Sr$_3$SbBO$_3$ [P6$_3$/mmc, No. 194]
functional: r2SCAN with spin-orbit coupling
relative weight of the Rashba component in the r2SCAN conduction-band-edge spin texture: 0.00 %
valley splitting Δ$_v$ of the valence band edge at the r²SCAN level: 0.000 meV

Cd5Se4S [P3m1]
functional: r2SCAN with spin-orbit coupling
relative weight of the Rashba component in the r2SCAN conduction-band-edge spin texture: 100 %
proportion of conduction band edge spin polarization along one axis, r2SCAN meta-GGA: 50 %
overall weight of one spin axis in the CB-edge spin texture with the r2SCAN meta-GGA: 50 %
valley splitting Δ$_v$ of the valence band edge at the r²SCAN level: 0.000 meV